crystal	symmetry	case	theory	remark	lowest optical phonon frequency at Γ (imaginary shown as negative) [cm⁻¹]
hexagonal SrCd₃Ga₂ intermetallic	P6/mmm, hexagonal	-	PET-OMat-S (machine-learned potential)	doubtful: it relaxed to a cell whose proportions differ from the given one's by over 8%	16.63
C3H20N4S10	Fmm2	at 0.5 GPa	rVV10	-	18.22